First-principles data

Calculations on S6Sb3V [Cmcm, No. 63] with r²SCAN+rVV10 yield a density of 3.90 g/cm³, an energy above competing phases of 177 meV/atom and a cohesive energy of 3.56 eV/atom.
With DFT (PBEsol), we obtain for Ni8Ti3Zn5 [Pm-3m, No. 221] a density of 8.14 g/cm³, an energy above competing phases of 23 meV/atom and a states at Fermi level of 0.78 per eV per atom.
Calculations on CrGaMoTe4 [P21/m, No. 11] with r²SCAN+rVV10 yield a density of 6.62 g/cm³, an energy above competing phases of 82 meV/atom, a cohesive energy of 3.56 eV/atom and a states at Fermi level of 0.20 per eV per atom.
With r2SCAN meta-GGA, we obtain for Mn3Pt [P63/mmc] a density of 10.27 g/cm³, an energy above competing phases of 24 meV/atom, a cohesive energy of 4.30 eV/atom and a states at Fermi level of 0.48 per eV per atom.
With r2SCAN meta-GGA, we obtain for Sr3GaO2 [Pmmn] a density of 4.73 g/cm³, an energy above competing phases of 60 meV/atom, a cohesive energy of 4.41 eV/atom and a states at Fermi level of 0.15 per eV per atom.
With r²SCAN+rVV10, we obtain for Se5SnZn3 [R3m, No. 160] a density of 5.44 g/cm³, an energy above competing phases of 42 meV/atom and a cohesive energy of 3.10 eV/atom.
With r2SCAN meta-GGA, we obtain for As2O4V [P42/mbc, No. 135] a density of 4.41 g/cm³, an energy above competing phases of 135 meV/atom and a cohesive energy of 4.71 eV/atom.
With r²SCAN+U, we obtain for Cu2Co5O8 [P2/m] a density of 5.84 g/cm³ and an energy above competing phases of 129 meV/atom.